First-principles data

compound  case  method  remark  calculated bandgap energy [eV]
perovskite phase of SrSnO₃  (111) film at 0% biaxial strain, space group Pnma  HSE06 on r2SCAN+rVV10 geometries  not checked against measurements  3.6